Calculated properties

| formula | space group | case | method | remark | result |
|---|---|---|---|---|---|
| α-Al2O3 | - | Hf–Hf defect pair (Hf_Al–Hf_Al), charge -2, atom: Hf with 6 O at 2.02 to 2.27 Å, part of the defect | r2SCAN ΔSCF | such values missed their lab check, which had only other elements; the frozen core may make Hf's shifts 10 to 20% too large | initial-state Hf 4f binding-energy shift with respect to the Hf_Al defect with charge +1 -3.79 eV |
| GaP | - | N–Si defect pair (N_P–Si_Ga), charge 0, C3v symmetry, atom: the defect's Si, with 1 N and 3 P as neighbours | r2SCAN | - | on-site force constant along the stiffest axis (all other atoms fixed) 15.2 eV/Å²; on-site force constant along the intermediate principal axis (all other atoms fixed) 11.7 eV/Å²; smallest eigenvalue of the on-site force-constant matrix with all other atoms held fixed 11.7 eV/Å² |
| cristobalite-like GeSe2 | I-42d | Sr on Ge's site | r2SCAN+rVV10 with HSE06 band edges | a charge may not be stable | double donor level (+2/+1) above Ev 0.35 eV; double donor level (+2/+1) below Ec 2.03 eV; donor level (+1/0) above Ev 0.48 eV; donor level (+1/0) below Ec 1.89 eV |
| intermediate on the gas-phase ligand-exchange pathway RhCl3 + Al(N(CH3)2)3 -> Rh(N(CH3)2)Cl2 + Al(N(CH3)2)2Cl | - | total spin 0, having both the existing and the new bonds | r2SCAN-D4//ωB97X-D3(BJ) | not checked against measurements; a ground state's spin is unsure | ΔH(298 K) relative to separated reactants -357.4 kJ mol⁻¹ |
| NbP | I4_1md | unsupported (112) film with a thickness of 0.66 nm, made, [1-10] transport at 300 K, asymmetrically terminated film of 6 atomic planes, Nb-terminated top side decorated with ordered H adatoms at an areal density of 3.4 nm⁻² | PBEsol + non-self-consistent spin-orbit coupling on rescaled r2SCAN geometries | not checked against measurements | ballistic conductance per unit width for a Fermi level shift of -0.2 eV 1.78 G₀/nm; ballistic conductance per unit width for a Fermi level shift of -0.1 eV 2.19 G₀/nm; ballistic conductance per unit width for a Fermi level shift of +0.1 eV 3.84 G₀/nm; ballistic conductance per unit width for a Fermi level shift of +0.2 eV 3.86 G₀/nm |
| interstitial H near the orthorhombic HfO2(100)/amorphous Al2O3 interface | - | depth of 0.2 Å in amorphous Al2O3 from interface 1, 1 O neighbor(s) in charge state +1, 2 Al neighbor(s) in charge state -1 | TASK | one site in one model; the H stays a proton, with its electrons on the stack's own atoms; its depth differs with its charge; the same calculation in HSE06 missed its lab check | effective correlation energy U_eff at charge state 0 -3.42 eV |
| Ru | P6_3/mmc | ordered alloy with cadmium at a site fraction x = 1/16 on the ruthenium sublattice, Ru15Cd (P-6m2), uncharged cell | RPBE | - | average lattice parameter a referred to the host unit cell 2.754 angstrom; c_avg (host-cell basis) 4.361 angstrom |
| NH2 adsorbed on bare TiC(100) | - | coverage 0.82 per nm², intact | RPBE | the same calculation in r2SCAN+rVV10 missed its lab check | adsorption energy (negative if bound) -1.83 eV |
| gaseous NiCp(allyl) | - | name: (allyl)(cyclopentadienyl)nickel | G0W0@ωB97X-D3(BJ)//ωB97X-D3(BJ) | not checked against measurements | binding energy of occupied level 13, counted from the highest, with levels of like energy grouped 16.3 eV; binding energy of occupied level 14, counted from the highest, with levels of like energy grouped 17.3 eV; binding energy of occupied level 15, counted from the highest, with levels of like energy grouped 17.8 eV; binding energy of occupied level 16, counted from the highest, with levels of like energy grouped 18.6 eV; binding energy of occupied level 17, counted from the highest, with levels of like energy grouped 21.6 eV; binding energy of occupied level 18, counted from the highest, with levels of like energy grouped 22.3 eV |
| perovskite CaTiO3 with 4 La for Ca and 4 Sc for Ti in 8 formula units | - | one quasi-random cell, stress-free, space group P1, pseudocubic axes a ≤ b ≤ c | LDA | the same calculation in r2SCAN+rVV10 missed its lab check; the perovskite cell's tilts and polarity may come from its cation order; the cell is polar, so this may be a frozen ferroelectric's response | soft-mode wavenumber along a 59 cm-1; polar soft-mode frequency ωSM along b 157 cm-1; soft-mode frequency along the c axis 59 cm-1; soft-mode fraction of the ionic dielectric constant along a 0.61; soft-mode share of the b-axis lattice permittivity 0.10; soft-mode fraction of the ionic dielectric tensor component ε_ion,cc 0.22 |
| a-SnO2:H_i | - | charge -1, hydroxyl O bonded to Sn at 2.18 and 2.19 Å, next O at 1.77 Å from H | r2SCAN | a learned potential made the glass; this method's wavenumbers just missed their lab check | harmonic O–H bond-stretching wavenumber 3318 cm-1; bond length d(O-H) 0.987 angstrom; H Bader charge 0.62 e |
| rutile TiO2 | - | Pd dopant on a Ti site (Pd_Ti), charge +1, spin 1/2, about C1 symmetry, nucleus: Ti with 6 O at 1.82 to 2.19 Å, 2.19 Å from the atom with the most spin | r2SCAN on HSE06 geometries | a lower, rearranged state exists | Voronoi atomic spin population ρ -0.017 electrons |